Calculated properties

[r2SCAN+rVV10] Si(111), with one H on each top Si atom, after replacing 2.6 H per nm² by Br, 1.15 nm² cell: number of broken back bonds in the cell = 0.0
[B2GP-PLYP-D3(BJ)//ωB97X-D3(BJ)] gas-phase dissociative electron attachment e⁻ + GeH3(vinyl) → GeH2(vinyl)⁻ + H (remark: not checked against measurements): thermochemical threshold energy at 0 K = 1.95 eV
[RPBE//r2SCAN+rVV10] Cl-terminated (1̄11) surface of monoclinic HfO₂ with 9.2 Cl atoms per nm², reaction Hf* + 4 Cl* + 2 PEt3(g) → Hf vacancy + HfCl4(PEt3)2(g) at a top Hf atom (originally bonded to 4 O and 3 Cl), A = 1.31 nm² per surface cell (remark: not checked against measurements; includes the strain of a crowded layer; may include a rearrangement of the surface): overall reaction energy per atom removed = -2.94 eV
[r2SCAN on r2SCAN+rVV10 geometries] dehydrated a-SiO₂ (strained, exposed Si sites, 1.4 free OH nm⁻²), Cl atom (in AlCl2; bonded to Al; accepting an H bond from O) of reacted AlCl3 (split into AlCl2 (on O) and Cl (on Si)), adsorbate coverage of 0.69 per nm² (remark: one small patch, and a learned potential made the glass; the surface is metastable, as it has a lower form; other products may be lower): Bader charge of Cl (ground state) = -0.79 e, Bader charge of Cl (with the core hole, counting its charge) = 0.03 e, adsorbate's gain of Bader electrons with the core hole (which overstates the charge transfer) = 0.13
[r2SCAN+rVV10] wurtzite Al₀.₆₇Sc₀.₃₃N co-doped with Ca (4.17% of cation sites) and Ti (4.17% of cation sites), zero pressure, one Al₂₈Sc₁₆Ti₂Ca₂N₄₈ SQS, single-domain state (remark: not checked against measurements): piezoelectric constant e33 = 2.59 C/m², piezoelectric constant e31 = -0.68 C/m², piezoelectric constant e15 = -0.25 C/m², piezoelectric constant e31,f of a clamped film = -2.49 C/m²
[HSE06 hybrid DFT] an O vacancy in amorphous InGaZnO4, 168-atom sample no. 2 (remark: a learned potential made the glass; not checked against measurements): long-range migration barrier from the deepest site (charge +2) = 1.19 eV
[HSE06 on r2SCAN geometries] amorphous In-Ga-Zn-O (In:Ga:Zn = 2:1:1), O atom (bonded to 1 In and 2 Ga; 3.00 Å from the defect) at interstitial H (charge -1; as a hydroxyl; nearest metals Ga at 2.5 Å, Ga at 2.6 Å, In at 2.8 Å, Ga at 3.1 Å and Ga at 3.1 Å) (remark: such values missed their lab check; a learned potential made the glass; it may ionize in a larger cell; metals trap two of the electrons, and in HSE06 such forms are almost never as stable as charge +1; includes a lasting rearrangement of the glass): quadrupole coupling C_Q of ¹⁷O = 4.59 MHz
[PBEsol ΔSCF on r2SCAN+rVV10 geometries] bare (0001) β-Si₃N₄, C atom (in CH3; bonded to 3 H, and to Si of the surface; one of 3 alike) of reacted AlMe3 (split into Al (on N) and 3 × CH3 (on Si)), adsorbate coverage of 0.67 per nm² (remark: its lab check passed, but had no case like this; the surface is metastable, as it has a lower form; other products may be lower): core-level C 1s binding energy (from the vacuum level of the adsorbate-free surface, calibrated to one measured line) = 289.49 eV
[ωB97M-V//ωB97X-D3(BJ)] gaseous RuEt(CO)2, name: dicarbonyl(ethyl)ruthenium: Ru 4d share of the extra electron's orbital in the relaxed anion = 77 %, Ru 5s share of the extra electron's orbital in the relaxed anion = 19 %, root-mean-square radius of the extra electron's orbital in the relaxed anion = 1.4 Å
[LAK] orthorhombic CaPtGe₂ (Immm, no. 71), structure optimized with r2SCAN, axes chosen so that c > b > a: mean Fermi velocity = 6.60 ×10⁵ m/s
[optB88-vdW//rev-vdW-DF2] an adlayer of acac on Al/Sc-terminated Al3Sc(111), 1.16 nm² cell, acac: acetylacetonate (remark: not checked against measurements; the surface itself rearranges; at best metastable in rev-vdW-DF2; a forced packing, past saturation): mean formation energy per adsorbate (4.3 per nm², against CH4(g), H2O(g) and H2(g)) = 3.58 eV
[rev-vdW-DF2] CH3N(CH)NH2 adsorbed on Ni(111): shortest bond from adsorbate C to surface Ni = 1.94 Å, shortest bond from adsorbate N to surface Ni = 2.01 Å, longest C-N bond length within the adsorbate = 1.45 Å, N-N bond length within the adsorbate = 1.42 Å
[r2SCAN+rVV10] hexagonal C (P6₃/mmc, no. 194), graphite-type, shear plane (0001), shear direction [11̄00], all other σij = 0: strain energy (at 1.4% shear strain) = 0.0 meV/atom, strain energy (at 3.5% shear strain) = 0.1 meV/atom, strain energy (at 5.2% shear strain) = 0.3 meV/atom, strain energy (at 6.1% shear strain) = 0.4 meV/atom, strain energy (at 6.6% shear strain) = 0.5 meV/atom
[r2SCAN meta-GGA] hcp Ru(0001) / 4 atomic planes of bcc Ta(110) / hcp Ru(0001) junction, bottom/middle/top, surface cell ratio 11:9:11, ε_max = 0.1%, in-plane rotation of close-packed rows between adjacent crystals 5° (lower interface), 5° (upper interface) (remark: an idealized interface): interlayer spacing (between the Ta and the upper Ru) = 2.28 Å, shortest Ta-Ru distance (between the Ta and the upper Ru) = 2.57 Å
[r2SCAN+rVV10] BMe3 adsorbed on bare Rh(111), not dissociated, surface concentration 1.01E14 cm-2: net Bader charge on the adsorbate = -0.11 e, work function change on adsorption = -0.87 eV
[r2SCAN+rVV10] H-covered Ge(111), reaction SiHCl3(g) + H* → SiHCl2* + HCl(g) (exchange with a surface group; the two bonds swap partners) at a surface Ge atom, 1.25 nm² cell: Si-Ge distance at the transition state (a bond that the reaction forms) = 2.71 Å, Cl-H distance at the transition state (a bond that the reaction forms) = 1.81 Å, Si-Cl distance at the transition state (a bond that the reaction breaks) = 2.73 Å, Ge-H distance at the transition state (a bond that the reaction breaks) = 1.84 Å, lower bound on the transition state's imaginary frequency = 579 cm-1
[r2SCAN meta-GGA] Ta at the metal/ceramic-type coincidence boundary joining Cu(111) to the Si-terminated (111) face of 3C-SiC, solute replacing Cu, d = 1.0 Å from the interface plane, solute density 1/0.72 nm⁻², coincidence cell 13:9, twist 13.9°, ε(SiC) = -1.4%, -1.4% (remark: not checked against measurements; an idealized interface, with no sites tried inside the SiC): segregation energy from a substitutional site in bulk Cu (negative if bound) = -1.07 eV
[RPBE on r2SCAN geometries] tetragonal MoSi₂ (I4/mmm, no. 139), Au diffusing by the vacancy mechanism, replacing molybdenum, with a molybdenum-site vacancy as its partner (remark: not checked against measurements; an upper bound; activation energies built on it missed their lab check): migration barrier (within the (001) plane) = 5.79 eV, upper bound on the migration barrier (in all three dimensions) = 6.82 eV, top of the highest hop in which the guest moves (above the lowest guest-vacancy pair) = 2.16 eV
[rev-vdW-DF2] transfer of one CH₃C(CH₂)CH₃ ligand from adsorbed Rh(CH₃C(CH₂)CH₃)(CO)₂ onto the Al/Rh-terminated RhAl(110) surface to leave adsorbed Rh(CO)₂: Rh-C distance in the transition state (breaking bond) = 3.52 Å, magnitude of the transition state's imaginary frequency (rigid slab) = 44 cm-1, net Bader charge on the adsorbate in the transition state = -1.18 e, zero-point correction to the forward barrier = -0.04 eV
[detailed balance with unit sticking on optB88-vdW//rev-vdW-DF2] SiH3OCH(CH2N(CH3)2)(CH3) adsorbed on Cu(111) (remark: the same calculation in rev-vdW-DF2 missed its lab check on binding energies; some starts fell apart, so it may be short-lived): log10 of the desorption rate constant in s⁻¹ (200 °C) = 8.7, log10 of the desorption rate constant in s⁻¹ (300 °C) = 10.0, log10 of the desorption rate constant in s⁻¹ (400 °C) = 10.9
[PBE0-D3(BJ)] the gas-phase reaction Si3H8 + NH3 → SiH2(SiH3)(NH2) + SiH4: magnitude of the transition state's imaginary frequency = 159 cm-1, N-H distance in the transition state (breaking bond) = 1.080 Å, Si-Si distance in the transition state (breaking bond) = 3.162 Å, Si-H distance in the transition state (forming bond) = 2.248 Å, Si-N distance in the transition state (forming bond) = 1.879 Å
[B2GP-PLYP-D3(BJ)//ωB97X-D3(BJ)] electron-induced dipolar dissociation of gaseous SbH₂I into I⁻ and SbH₂⁺ (remark: not checked against measurements): thermochemical threshold energy at 0 K = 7.81 eV
[r2SCAN meta-GGA] wurtzite-structure GaN with 4.17% of its cation sites occupied by B, (0001)-oriented film at +3% biaxial strain, single Ga₄₆B₂N₄₈ special quasirandom structure (remark: the same calculation in r2SCAN+rVV10 missed its lab check): optical permittivity perpendicular to c = 5.67, optical permittivity along c = 5.59
[dielectric-dependent range-separated hybrid r2SCAN] Zn substituting for Mo in free-standing monolayer 2H-MoS₂: highest stable charge = 1 e, lowest stable charge = -2 e